Computed values

Compound & Space group & Theory & Remark & Result \\
\hline
Be2CdS2Se & Cmc21, #36 & AM05 & - & hole mass (harmonic mean over directions) 0.428 m_e \\
Li2HgSiS3Te & Cm, #8 & r²SCAN+D3(BJ)-ATM & - & hole mass (harmonic mean over directions) 0.975 m_e \\
ordered Mg0.8Zn0.2Se & R3m, #160 & DFT-PBEsol & - & hole mass (harmonic mean over directions) 0.452 m_e; shear modulus (Hill average) 16.65 GPa; Young's modulus (Hill average) 45.03 GPa; elastic constant C11 78.12 GPa; elastic constant C12 38.70 GPa \\
Cd2Zn2Se3Te & Pm & DFT-r2SCAN & - & hole mass (harmonic mean over directions) 0.279 m_e \\
Au3VS3Se & R3m, #160 & r²SCAN+SOC & - & hole mass (harmonic mean over directions) 0.530 m_e \\
Ca4GeS5 & I4, #79 & DFT-PBEsol & - & hole mass (harmonic mean over directions) 0.598 m_e; shear modulus (Hill average) 38.55 GPa; Young's modulus (Hill average) 94.98 GPa; elastic constant C11 130.2 GPa; elastic constant C12 31.21 GPa \\
ordered SrSe0.75S0.25 & Pm-3m, #221 & DFT-PBEsol & - & hole mass (harmonic mean over directions) 0.414 m_e; shear modulus (Hill average) 30.39 GPa; Young's modulus (Hill average) 75.04 GPa; highest zone-centre vibration of the computed cell 165.3 cm⁻¹; energy of mixing from SrS and SrSe in the Fm-3m structure 10.31 meV/atom; Poisson's ratio (Hill average) 0.234 \\
Li2CuRh3S6 & R-3, #148 & rMS-RPBEl & - & hole mass (harmonic mean over directions) 1.209 m_e \\
BeHgGeS4 & I-4, #82 & HISS & doubtful & hole mass (harmonic mean over directions) 0.462 m_e \\
CsKZrF6 & P312, #149 & DFT-r2SCAN & doubtful & hole mass (harmonic mean over directions) 3.564 m_e \\
Ba3SSe2 & Immm, #71 & DFT-r2SCAN & - & hole mass (harmonic mean over directions) 0.565 m_e \\
Ba5Bi2OS & P4/mmm, #123 & DFT-r2SCAN & - & hole mass (harmonic mean over directions) 0.239 m_e \\